Simulation summary

When gaseous MgCl(NMe2) (name: chloro(dimethylamido)magnesium) is calculated with binary-encounter-Bethe (BEB) theory on G0W0 levels//ωB97X-D3(BJ) (remark: not checked against measurements), the electron-impact ionization rate coefficient (Maxwellian electrons, kT = 2 eV) is 5.8e-16 m³/s, the electron-impact ionization rate coefficient (Maxwellian electrons, kT = 3 eV) is 4e-15 m³/s, the electron-impact ionization rate coefficient (Maxwellian electrons, kT = 5 eV) is 2.4e-14 m³/s and the electron-impact ionization rate coefficient (Maxwellian electrons, kT = 10 eV) is 1.1e-13 m³/s.